According to r²SCAN+rVV10, a free-standing (001) film of 12 cation layers cut from polar orthorhombic (Pca21) HfO2 (polar axis c, with 1 × (OH⁻ added on the positive face and H⁺ added on the negative face) per 26 Å² cell) (remark: not checked against measurements; rough, as the bare film leaves this phase) has an E(products) − E(reactants) per pair of charges put on the faces when the bare slab takes up H2O of -1.846 eV. At the r²SCAN+rVV10 level, a free-standing (112) slab of tetragonal (P42/nmc) Hf0.5Zr0.5O2 with 8 cation layers (hkl relative to a 3.6 Å × 3.6 Å × 5.2 Å cell, alternating Hf and Zr cation planes, each surface covered with 1 HF per 37 Å² cell) (remark: not checked against measurements; it may have no barrier to the lower form; rough, as the bare film leaves this phase; only metastable) shows a binding energy per adsorbed HF relative to the pristine film (negative for favorable binding) of -2.512 eV. At the r²SCAN on r²SCAN+rVV10 geometries level, a free-standing (101) film of 8 cation layers cut from polar orthorhombic (Pca21) ZrO2 (polar axis c, with 4 H2O taken up on each face per 37 Å² cell) (remark: the same calculation in r2SCAN+rVV10 missed its lab check; includes the effect of the field from its faces' net charge; it may have no barrier to the lower form; only metastable) shows a binding energy per adsorbed H2O relative to the pristine film (negative for favorable binding) of -1.298 eV.